DFT results

We ran r2SCAN+rVV10 on ThIn$_3$I$_7$ [Cm, #8] and found that its n(I 5p) per atom summed over filled states is 5.2 and its centre of gravity of the occupied I 5p states with respect to the top of the valence band is -2.14 eV. We ran r2SCAN meta-GGA on Co$_2$La$_3$B$_2$N$_3$ [I4/mmm, #139] and found that its imaginary part of the interband dielectric function at 3 eV is 8.3 and its imaginary part of the interband dielectric function at 5 eV is 5.7. When Ta4SiSe8 [F-43m] is calculated with r2SCAN meta-GGA, the imaginary part of the interband dielectric function at 0.5 eV is 5.4, the imaginary part of the interband dielectric function at 0.75 eV is 1.2, the imaginary part of the interband dielectric function at 1 eV is 8.4, the imaginary part of the interband dielectric function at 1.25 eV is 6.1, the imaginary part of the interband dielectric function at 1.5 eV is 1.6 and the imaginary part of the interband dielectric function at 2 eV is 9.4. When Hf$_4$SrS$_8$ [R-3m, #166] is calculated with r2SCAN meta-GGA, the mean Sr Bader volume is 20.0 Å^3, the mean Hf Bader volume is 12.5 Å^3 and the mean S Bader volume is 30.4 Å^3.